Calculated properties

the gas-phase oxidative addition Ir(C2H4)(acac) + CH4 → IrH(C2H4)(acac)(CH3), acac: acetylacetonate by ωB97X-D3(BJ) => partial charge on the product's iridium atom (Hirshfeld scheme) 0.27 e
bare TiO₂-terminated tetragonal SrTiO₃(001), etch step Br2(g) → Br (on 1 O) + Br (on 1 Ti) (Br2 breaking its Br-Br bond), surface area of 1.21 nm² per cell by ωB97M-V//r2SCAN+rVV10 (remark: not checked against measurements; a lower path may exist) => energy barrier from the adsorbed state 0.32 eV, relative energy of the transition state, with the separated reactants as zero -0.14 eV, reverse activation energy 0.69 eV